Computed values

* Rh(PF3)2 adsorbed on Rh(211): rev-vdW-DF2 (remark: some starts fell apart, so it may be short-lived) net adsorbate charge (Bader partitioning of the electron density) -0.09 e, change in work function due to adsorption of one adsorbate per 1.07 nm² 0.33 eV, highest adsorbate normal-mode frequency (harmonic approximation) 842 1/cm
* BH3 on amorphous SiO2 with 4.1 OH/nm², molecular adsorption, coverage 0.69 nm⁻²: r2SCAN+rVV10 (remark: one small patch, and a learned potential made the glass; the surface is metastable, as it has a lower form; at best metastable, as a reacted form is lower in r2SCAN+rVV10) Bader net charge on the adsorbed molecule or its fragments -0.03 e, vacuum level shift upon adsorption 0.52 eV
* CF3 adsorbed on Mo(110): rev-vdW-DF2 net adsorbate charge (Bader partitioning of the electron density) -0.71 e, change in work function due to adsorption of one adsorbate per 1.12 nm² 0.15 eV, highest adsorbate normal-mode frequency (harmonic approximation) 1075 1/cm
* benzaldehyde adsorbed on bare Ru(0001), coverage 0.99 per nm², intact: r2SCAN+rVV10 Bader net charge on the adsorbed molecule or its fragments -0.91 e, adsorbate-induced work-function shift, Δφ -0.93 eV
* SiH3 adsorbed on TiN(111) with a full monolayer of NH at the next N lattice sites, molecular adsorption, coverage 1.08 nm⁻²: r2SCAN+rVV10 (remark: an idealized termination) Bader net charge on the adsorbed molecule or its fragments 0.77 e, adsorbate-induced work-function shift, Δφ 0.35 eV, absolute Hirshfeld spin moment of the adsorbate 0.00 μB
* H2O + chlorinated monoclinic HfO2(-111) system with 2.3 terminal and 6.9 bridging Cl per nm², molecular adsorption, coverage 0.76 nm⁻²: r2SCAN+rVV10 Bader net charge on the adsorbed molecule or its fragments 0.02 e, vacuum level shift upon adsorption -0.34 eV
* SiMeCl3 adsorbed on bare Ir(111), coverage 0.98 per nm², intact: r2SCAN+rVV10 (remark: at best metastable, as a reacted form is lower in r2SCAN+rVV10) Bader net charge on the adsorbed molecule or its fragments 0.03 e, adsorbate-induced work-function shift, Δφ -0.60 eV
* PH2(tBu) adsorbed on hydroxylated α-Al2O3(0001), with 15.3 bridging OH per nm², coverage 0.73 per nm², intact: r2SCAN+rVV10 Bader net charge on the adsorbed molecule or its fragments 0.03 e, vacuum level shift upon adsorption -0.20 eV
* MeCHO adsorbed on β-Si3N4(0001) with 6.0 F and 6.0 NH per nm², coverage 0.67 per nm², intact: r2SCAN+rVV10 Bader net charge on the adsorbed molecule or its fragments 0.03 e, vacuum level shift upon adsorption -0.70 eV
* COH adsorbate on the Si termination of hexagonal MoSi2(10-11): rev-vdW-DF2 net adsorbate charge (Bader partitioning of the electron density) -0.82 e, change in work function due to adsorption of one adsorbate per 1.07 nm² -0.26 eV, highest adsorbate normal-mode frequency (harmonic approximation) 3457 1/cm
* Ir(cyclo[C(CHCH3)CHCHCHCH])(cod) adsorbed on Al/Ir-terminated IrAl(110), cod: 1,5-cyclooctadiene: rev-vdW-DF2 net adsorbate charge (Bader partitioning of the electron density) -1.42 e, change in work function due to adsorption of one adsorbate per 1.79 nm² -0.88 eV, highest adsorbate normal-mode frequency (harmonic approximation) 3050 1/cm
* GeCl2/Cu(111), clean surface, molecular adsorption, coverage 1.14 nm⁻²: r2SCAN+rVV10 (remark: at best metastable, as a reacted form is lower in r2SCAN+rVV10) Bader net charge on the adsorbed molecule or its fragments -0.38 e, adsorbate-induced work-function shift, Δφ -0.07 eV
* SiClOCH(CH2N(CH3)2)(CH3) adsorbed on Si-terminated NiSi2(111): rev-vdW-DF2 net adsorbate charge (Bader partitioning of the electron density) -0.46 e, change in work function due to adsorption of one adsorbate per 1.15 nm² -1.12 eV, highest adsorbate normal-mode frequency (harmonic approximation) 3045 1/cm
* SiMe2Cl2 adsorbed on Si(100)-(2×1), with one H on each dimer atom, molecular adsorption, coverage 0.85 nm⁻²: r2SCAN+rVV10 Bader net charge on the adsorbed molecule or its fragments -0.01 e, vacuum level shift upon adsorption -0.68 eV
* MeOH adsorbed on bare θ-TaN(0001), ending in Ta, molecular adsorption, coverage 1.12 nm⁻²: r2SCAN+rVV10 (remark: the surface is metastable, as it has a lower form; at best metastable, as a reacted form is lower in r2SCAN+rVV10) Bader net charge on the adsorbed molecule or its fragments -0.03 e, adsorbate-induced work-function shift, Δφ -1.10 eV
* CH2NH2 adsorbed on the Si-terminated CoSi2(111) surface: rev-vdW-DF2 net adsorbate charge (Bader partitioning of the electron density) -0.50 e, change in work function due to adsorption of one adsorbate per 1.12 nm² -0.83 eV, highest adsorbate normal-mode frequency (harmonic approximation) 3368 1/cm
* EtSH adsorbed on 4H-SiC(0001), with one OH on each top Si atom, molecular adsorption, coverage 1.02 nm⁻²: r2SCAN+rVV10 (remark: an idealized termination) Bader net charge on the adsorbed molecule or its fragments 0.02 e, vacuum level shift upon adsorption 0.10 eV
* SiH2Cl2 adsorbed on the Cp-precovered, Ni/Si-terminated NiSi(111) surface (1.9 Cp/nm²), periodic surface cell of 1.54 square nanometres: rev-vdW-DF2 (remark: an adsorbed state may be short-lived) net adsorbate charge (Bader partitioning of the electron density) -0.05 e, ΔWF on adsorption -0.04 eV, highest adsorbate normal-mode frequency (harmonic approximation) 2207 1/cm